1. SrMg3Cd12Te16 (I-43m, #217), (100) surface plane: DFT (r2SCAN) γ_surf 0.51 J m-2
2. SrBi2O6 (P-31m, #162), (0001) surface plane: DFT (r2SCAN) γ_surf 0.74 J m-2
3. Sc8V7WO32 (P1, #1), (010) surface plane: DFT (r2SCAN) γ_surf 0.54 J m-2
4. Li2Mg2Cu (R-3m), (0001) surface: DFT (LDA) γ_surf 0.83 J m-2
5. Ni6Cd2CN (P4/mmm, #123), (112) surface plane, spin polarization neglected: DFT (r2SCAN) γ_surf 1.78 J m-2
6. Na8Tl7Ni8InF48 (P312, #149), (0001) surface plane: DFT (r2SCAN) (remark: may be polar) γ_surf 0.48 J m-2
7. NaTl7Ti8W8O40F8 (Cm, #8), (11-1) surface plane: DFT (r2SCAN) γ_surf 0.58 J m-2
8. Mo2O3 (R-3c), (0001) surface: DFT (r2SCAN) γ_surf 3.29 J m-2